First-principles data

| Formula | Case | Method | Remark | Alloy formation energy referenced to the corresponding WSTe and MoSTe sheets [meV atom⁻¹] |
|---|---|---|---|---|
| Mo3WS4Te4 | nanosheet | DFT-r2SCAN | doubtful: the cell and its end members may not have kept one structure | -2.376 |
| MoWS2Te2 | nanosheet | DFT-PBE | doubtful: the cell and its end members may not have kept one structure | -2.848 |
| MoW2S3Te3 | nanosheet | DFT-PBE | doubtful: the cell and its end members may not have kept one structure | -2.874 |